DFT results

| formula | theory | remark | static dielectric constant |
|---|---|---|---|
| amorphous Sb32As13Te55 | DFT-r2SCAN | a learned potential made the glass | 42.0 |
| amorphous Si73H27 at 2.134 g/cm³ | DFT-r2SCAN | a learned potential made the glass | 11.8 |
| amorphous Si47Zr24Al23Ti6 oxide | DFT-r2SCAN | a learned potential made the glass | 8.34 |
| As6Se74S20 glass | DFT-r2SCAN | a learned potential made the glass | 7.58 |
| (Sc2O3)0.37(La2O3)0.261(ZrO2)0.319(Al2O3)0.05 glass | DFT-r2SCAN | a learned potential made the glass | 21.6 |
| amorphous Zr0.66Ti0.14Si0.12Al0.08O1.96 | DFT-r2SCAN | a learned potential made the glass | 19.3 |
| (SnO2)0.538(Ga2O3)0.186(In2O3)0.096(ZnO)0.179 glass | DFT-r2SCAN | a learned potential made the glass | 14.1 |
| (Y2O3)0.86(Nb2O5)0.14 glass | DFT-r2SCAN | a learned potential made the glass | 19.3 |
| amorphous Ge23Se42Te35 | DFT-r2SCAN | a learned potential made the glass | 14.7 |
| (In2O3)0.57(Ga2O3)0.33(Al2O3)0.1 glass | DFT-r2SCAN | a learned potential made the glass | 13.4 |
| amorphous Ge13S49Te38 | DFT-r2SCAN | a learned potential made the glass | 14.1 |
| (ZnO)0.409(In2O3)0.136(SnO2)0.25(MgO)0.205 glass | DFT-r2SCAN | a learned potential made the glass | 13.9 |